Within r²SCAN, Ta2Nb3Mo2 (space group R-3m) is found to have a F adsorption energy (r2SCAN) of -2.134 eV. Au3Nb2(001) surface (space group I4/mmm) was studied in r²SCAN, where its F adsorption energy (r2SCAN) equals 0.033 eV.